DFT results

r2SCAN+rVV10 gives RbK₂BiBr₆ [R3] a Bi 6p PDOS per atom integrated over occupied states of 2.0, a Br 4p PDOS per atom integrated over occupied states of 5.6 and an occupied Br 4p band centre relative to the VBM of -0.98 eV.

r2SCAN predicts that Ca2IrZn3Ge4 [P-4m2] has a Ge 4p PDOS per atom integrated over occupied states of 3.5 and an occupied Ge 4p band center relative to the Fermi level of -3.47 eV.

r2SCAN predicts that Mn₂Rh₃Ga [Cmmm] has a Mn 3d PDOS per atom integrated over occupied states of 5.5, an occupied Mn 3d band center relative to the Fermi level of -2.71 eV, a Rh 4d PDOS per atom integrated over occupied states of 8.4, an occupied Rh 4d band center relative to the Fermi level of -2.60 eV, a Ga 4s PDOS per atom integrated over occupied states of 1.1 and an occupied Ga 4s band center relative to the Fermi level of -7.31 eV.

r2SCAN gives Pd6AgGe [P4/mmm] a Ge 4p PDOS per atom integrated over occupied states of 2.6 and an occupied Ge 4p band center relative to the Fermi level of -4.44 eV.

r2SCAN predicts that ZnSeF [C2] has a Zn 3d PDOS per atom integrated over occupied states of 10, an occupied Zn 3d band centre relative to the VBM of -5.38 eV, a Se 4p PDOS per atom integrated over occupied states of 4.5, an occupied Se 4p band centre relative to the VBM of -2.11 eV, a F 2p PDOS per atom integrated over occupied states of 5.8 and an occupied F 2p band centre relative to the VBM of -3.98 eV.

r2SCAN+rVV10 predicts that C₁₅H₁₈O₂S [P2₁] has a S 3p PDOS per atom integrated over occupied states of 3.9 and an occupied S 3p band centre relative to the VBM of -3.21 eV.

r2SCAN gives SrUO₂(SeO₃)₂ [P-1] a U 6d PDOS per atom integrated over occupied states of 1.7, an occupied U 6d band centre relative to the VBM of -3.52 eV, a U 5f PDOS per atom integrated over occupied states of 2.6, an occupied U 5f band centre relative to the VBM of -1.95 eV, a Se 4p PDOS per atom integrated over occupied states of 2.1 and an occupied Se 4p band centre relative to the VBM of -4.56 eV.

r2SCAN predicts that AgRhO₂ [P6₃/mmc] has an Ag 4d PDOS per atom integrated over occupied states of 9.7, an occupied Ag 4d band centre relative to the VBM of -3.83 eV, a Rh 4d PDOS per atom integrated over occupied states of 7.3, an occupied Rh 4d band centre relative to the VBM of -2.29 eV, an O 2p PDOS per atom integrated over occupied states of 4.9 and an occupied O 2p band centre relative to the VBM of -4.89 eV.

r2SCAN predicts that Sc4CoAs [Pnma] has a Sc 3d PDOS per atom integrated over occupied states of 1.9, an occupied Sc 3d band center relative to the Fermi level of -1.68 eV, a Co 3d PDOS per atom integrated over occupied states of 8.0, an occupied Co 3d band center relative to the Fermi level of -1.75 eV, an As 4s PDOS per atom integrated over occupied states of 1.6 and an occupied As 4s band center relative to the Fermi level of -11.49 eV.

r2SCAN gives Sr₂MnRh₄Ge₃ [P-4m2] a Mn 3d PDOS per atom integrated over occupied states of 5.5, an occupied Mn 3d band center relative to the Fermi level of -3.06 eV, a Rh 4d PDOS per atom integrated over occupied states of 8.5, an occupied Rh 4d band center relative to the Fermi level of -2.69 eV, a Ge 4s PDOS per atom integrated over occupied states of 1.5 and an occupied Ge 4s band center relative to the Fermi level of -9.18 eV.

r2SCAN+rVV10 gives 1T'-WTe₂ [P2₁/m] a W 5d PDOS per atom integrated over occupied states of 5.1, an occupied W 5d band center relative to the Fermi level of -2.77 eV, a Te 5s PDOS per atom integrated over occupied states of 1.8, an occupied Te 5s band center relative to the Fermi level of -11.50 eV, a Te 5p PDOS per atom integrated over occupied states of 4.1 and an occupied Te 5p band center relative to the Fermi level of -3.29 eV.

r2SCAN gives YSc₂Ir₉ [R-3m] an Y 4d PDOS per atom integrated over occupied states of 2.1, an occupied Y 4d band center relative to the Fermi level of -3.03 eV, a Sc 3d PDOS per atom integrated over occupied states of 1.8, an occupied Sc 3d band center relative to the Fermi level of -2.45 eV, an Ir 5d PDOS per atom integrated over occupied states of 7.9 and an occupied Ir 5d band center relative to the Fermi level of -3.31 eV.

r2SCAN gives Sc2MnRu5Si2 [P4/mbm] a Si 3p PDOS per atom integrated over occupied states of 2.7 and an occupied Si 3p band center relative to the Fermi level of -4.23 eV.

r2SCAN predicts that CrIr [Cmmm] has a Cr 3d PDOS per atom integrated over occupied states of 5.0, an occupied Cr 3d band center relative to the Fermi level of -2.32 eV, an Ir 5d PDOS per atom integrated over occupied states of 7.9 and an occupied Ir 5d band center relative to the Fermi level of -3.45 eV.

r2SCAN+rVV10 gives HgC4N3H5Cl2 [P21/m] a Hg 5d PDOS per atom integrated over occupied states of 10, an occupied Hg 5d band centre relative to the VBM of -5.52 eV, a C 2p PDOS per atom integrated over occupied states of 2.6, an occupied C 2p band centre relative to the VBM of -5.48 eV, a N 2p PDOS per atom integrated over occupied states of 3.9 and an occupied N 2p band centre relative to the VBM of -4.70 eV.

r2SCAN gives Gd3NbO4S3 [Pna21] a Gd 5d PDOS per atom integrated over occupied states of 1.5, an occupied Gd 5d band centre relative to the VBM of -3.42 eV, a Gd 4f PDOS per atom integrated over occupied states of 7.1, an occupied Gd 4f band centre relative to the VBM of -3.67 eV, a Nb 4d PDOS per atom integrated over occupied states of 2.8 and an occupied Nb 4d band centre relative to the VBM of -4.41 eV.

r2SCAN+rVV10 gives Cs₄ZnS₃ [P2₁/c] a Cs 5p PDOS per atom integrated over occupied states of 6.0, an occupied Cs 5p band centre relative to the VBM of -8.13 eV, a Zn 3d PDOS per atom integrated over occupied states of 10, an occupied Zn 3d band centre relative to the VBM of -5.70 eV, a S 3p PDOS per atom integrated over occupied states of 5.4 and an occupied S 3p band centre relative to the VBM of -0.76 eV.

r2SCAN+rVV10 predicts that CH₅B₉Br₅Cs [P4/nmm] has a Cs 5p PDOS per atom integrated over occupied states of 6.0, an occupied Cs 5p band centre relative to the VBM of -6.99 eV, a B 2p PDOS per atom integrated over occupied states of 2.3, a C 2p PDOS per atom integrated over occupied states of 3.3, a H 1s PDOS per atom integrated over occupied states of 0.9 and an occupied H 1s band centre relative to the VBM of -3.78 eV.

r2SCAN predicts that Ti3SnB [P63/mmc] has a Ti 3d PDOS per atom integrated over occupied states of 2.9, an occupied Ti 3d band center relative to the Fermi level of -1.84 eV, a Sn 5s PDOS per atom integrated over occupied states of 1.4, an occupied Sn 5s band center relative to the Fermi level of -8.20 eV, a Sn 5p PDOS per atom integrated over occupied states of 3.2 and an occupied Sn 5p band center relative to the Fermi level of -3.04 eV.

r2SCAN gives Sc₂Mg₃Al₃ [Pm] a Sc 3d PDOS per atom integrated over occupied states of 2.2, an occupied Sc 3d band center relative to the Fermi level of -1.42 eV, an Al 3p PDOS per atom integrated over occupied states of 2.8 and an occupied Al 3p band center relative to the Fermi level of -2.56 eV.

r2SCAN gives Ta5NbW6 [Immm] a Ta 5d PDOS per atom integrated over occupied states of 4.0, an occupied Ta 5d band center relative to the Fermi level of -2.13 eV, a Nb 4d PDOS per atom integrated over occupied states of 4.3, an occupied Nb 4d band center relative to the Fermi level of -2.13 eV, a W 5d PDOS per atom integrated over occupied states of 5.0 and an occupied W 5d band center relative to the Fermi level of -2.01 eV.

r2SCAN+rVV10 predicts that C₁₀H₁₄N₈O₅ [Pmmn] has a N 2p PDOS per atom integrated over occupied states of 3.6 and an occupied N 2p band centre relative to the VBM of -4.86 eV.

r2SCAN+rVV10 predicts that C₈H₉F₂N₃O₄ [P2₁] has a C 2p PDOS per atom integrated over occupied states of 2.3, an occupied C 2p band centre relative to the VBM of -5.56 eV, a H 1s PDOS per atom integrated over occupied states of 0.7, an occupied H 1s band centre relative to the VBM of -5.53 eV, an O 2p PDOS per atom integrated over occupied states of 4.6 and an occupied O 2p band centre relative to the VBM of -3.07 eV.

r2SCAN gives Pd5TeSe8 [Cm] a Se 4p PDOS per atom integrated over occupied states of 4.3 and an occupied Se 4p band center relative to the Fermi level of -3.67 eV.

r2SCAN predicts that La₃FeGaS₇ [P6₃] has a La 5d PDOS per atom integrated over occupied states of 1.7, a La 4f PDOS per atom integrated over occupied states of 0.2, an occupied La 4f band centre relative to the VBM of -2.32 eV, a Fe 3d PDOS per atom integrated over occupied states of 6.4, an occupied Fe 3d band centre relative to the VBM of -3.24 eV and a Ga 4s PDOS per atom integrated over occupied states of 0.9.

r2SCAN+rVV10 gives RbAlP2Se7 [C2] a Rb 4p PDOS per atom integrated over occupied states of 6.0, an occupied Rb 4p band centre relative to the VBM of -10.53 eV, an Al 3p PDOS per atom integrated over occupied states of 1.8, a P 3p PDOS per atom integrated over occupied states of 3.0, a Se 4p PDOS per atom integrated over occupied states of 4.4 and an occupied Se 4p band centre relative to the VBM of -2.25 eV.

r2SCAN+rVV10 gives Ba₁₂Pt₅In [C2/m] an In 5p PDOS per atom integrated over occupied states of 3.1 and an occupied In 5p band center relative to the Fermi level of -0.79 eV.

r2SCAN gives NiAs-type PtSb [P6₃/mmc] a Pt 5d PDOS per atom integrated over occupied states of 9.0, an occupied Pt 5d band center relative to the Fermi level of -3.96 eV, a Sb 5s PDOS per atom integrated over occupied states of 1.7, an occupied Sb 5s band center relative to the Fermi level of -9.90 eV, a Sb 5p PDOS per atom integrated over occupied states of 3.2 and an occupied Sb 5p band center relative to the Fermi level of -4.32 eV.

r2SCAN gives K₃DyV₂O₈ [P-3m1] a K 3p PDOS per atom integrated over occupied states of 6.0, an occupied K 3p band centre relative to the VBM of -11.41 eV, a Dy 5d PDOS per atom integrated over occupied states of 1.2, an occupied Dy 5d band centre relative to the VBM of -2.54 eV, a V 3d PDOS per atom integrated over occupied states of 3.0 and an occupied V 3d band centre relative to the VBM of -2.75 eV.

r2SCAN gives La₂Pt₄AlSi₃ [P-4m2] a La 5d PDOS per atom integrated over occupied states of 2.2, an occupied La 5d band center relative to the Fermi level of -2.88 eV, a La 4f PDOS per atom integrated over occupied states of 0.2, an occupied La 4f band center relative to the Fermi level of -2.38 eV, a Pt 5d PDOS per atom integrated over occupied states of 8.9 and an occupied Pt 5d band center relative to the Fermi level of -4.12 eV.

r2SCAN predicts that LaYFe2Si2 [P4mm] has a Fe 3d PDOS per atom integrated over occupied states of 6.8, an occupied Fe 3d band center relative to the Fermi level of -2.52 eV, a Si 3p PDOS per atom integrated over occupied states of 3.2 and an occupied Si 3p band center relative to the Fermi level of -2.99 eV.

r2SCAN+rVV10 predicts that CuInSb2Se5 [Cmc21] has a Cu 3d PDOS per atom integrated over occupied states of 9.7, an occupied Cu 3d band centre relative to the VBM of -2.03 eV, an In 5s PDOS per atom integrated over occupied states of 1.0, an occupied In 5s band centre relative to the VBM of -6.27 eV, an In 5p PDOS per atom integrated over occupied states of 1.6 and a Sb 5s PDOS per atom integrated over occupied states of 1.9.